First-principles data

* BaSb<sub>2</sub>O<sub>6</sub>(10-11)/Cu<sub>3</sub>VS<sub>4</sub>(110) interface: r²SCAN+rVV10 W<sub>sep</sub> 0.746 J/m2, minimum interfacial distance 1.89 Å, interfacial dipole -0.749 eV
* LaCuOSe(100)/AgInSe<sub>2</sub>(110) interface: r²SCAN+rVV10 W<sub>sep</sub> 0.621 J/m2, minimum interfacial distance 2.14 Å, interfacial dipole -1.33 eV